Crystal	Symmetry	Case	Functional	Remark	Result
Ag(100) (Fm-3m) on KZnF3(100) (Pm-3m), fit 3	-	-	r2SCAN+rVV10	-	smallest cross-interface atomic separation 2.61 Å; interfacial dipole energy -0.207 eV
Ti2C(100) (Fd-3m) on TiC(100) (Fm-3m)	-	-	r2SCAN+rVV10	-	work of separation W_sep 4.58 J m-2; smallest cross-interface atomic separation 2.05 Å; Φ(film) − Φ(substrate) -0.780 eV
SnS/Bi2Te3 van der Waals heterostructure	-	-	r2SCAN+rVV10 with HSE06 band edges	unreliable, as it has next to no gap; this method failed a lab check: barrier for holes	Ev(bottom layer) - Ev(top layer) -0.412 eV
InGaAs2(110)–CaSi interface	-	-	r2SCAN meta-GGA	-	specific interfacial energy -0.281 J m-2
CoAl(110) (Pm-3m) on K3P(10-10) (P63/mmc)	-	-	r2SCAN+rVV10	this method failed a lab check: work of separation	work of separation W_sep 0.670 J m-2
double-layer TiSe3	-	-	r2SCAN+rVV10	this method failed a lab check: work of separation	ideal work of separation 0.350 J m-2
Na2S(110) (Fm-3m) on CaTe(100) (Fm-3m)	-	-	r2SCAN+rVV10	-	work of separation W_sep 0.704 J m-2; smallest cross-interface atomic separation 2.87 Å; interfacial dipole energy -0.746 eV
I-42m V3S(100) on Fm-3m MgO(100), fit 2	-	-	r2SCAN+rVV10	-	smallest cross-interface atomic separation 2.04 Å; interfacial dipole energy 1.64 eV
orthorhombic SrNi5P2	#71	compare: mixture	PBEsol against the same mixture relaxed again	-	PBEsol energy relative to the mixture of competing phases 8 meV/atom
GeO2(101) (P42/mnm)/AlInN2(010) (Pmc21) [wurtzite (10-10)] heterojunction, fit 3	-	-	r2SCAN+rVV10 with HSE06 band edges	-	Ev(film) - Ev(substrate) -1.25 eV; Ec(film) - Ec(substrate) -0.0135 eV
InS(010) (Pnnm) on BaBr2(101) (Pnma)	-	-	r2SCAN+rVV10	-	work of separation W_sep 0.494 J m-2; smallest cross-interface atomic separation 2.62 Å; interfacial dipole energy 0.231 eV
MgTi2O5(110) (Cmcm) on InGaN2(010) (Pmc21) [wurtzite (10-10)]	-	-	r2SCAN+rVV10	-	work of separation W_sep 2.19 J m-2; smallest cross-interface atomic separation 1.95 Å; interfacial dipole energy 0.132 eV